DFT results

formula & space group & method & remark & calculated band gap [eV] \\
\hline
triclinic KS6Br & P-1 & HSE06 & - & 3.21 \\
tetragonal ZrSb4O12 & I4/mmm & HSE06 & - & 3.00 \\
PTeO5 & Pnma & HSE06 & - & 0.00 \\
cubic Ra2NiTaO6 (radium nickel tantalum oxide) & Fm-3m & HSE06 & - & 0.00 \\
monoclinic Co3S4 (cobalt sulfide) & C2/m & r²SCAN & - & 0.24 \\
monoclinic MgZn2TeO6 & C2/c & r²SCAN & - & 2.42 \\
orthorhombic Zr-Zn-Al compound Zr2Zn3Al & Pmm2 & r²SCAN & - & 0.00 \\
cubic Ba2CeRhO6 (barium cerium rhodium oxide) & Fm-3m & HSE06 & - & 0.94 \\
monoclinic LiInPu2Cl8 (lithium indium plutonium chloride) & P2/m & HSE06 & - & 2.49 \\
monoclinic Pm(SeO3)F & P2_1/m & HSE06 & 4f levels left out & 5.56 \\
monoclinic AcPuO5H & C2/c & HSE06 & - & 2.62 \\
triclinic NiIrSe6 (nickel iridium selenide) & P-1 & HSE06 & - & 0.89 \\